r2SCAN predicts that NiCuCa4 (space group Pmn21) has a density of states within about 0.4 eV of the Fermi energy of 0.707 states/eV per atom and an enthalpy of mixing ΔH_mix from the Pnma end members Ca2Ni and Ca2Cu of -0.507 meV atom⁻¹.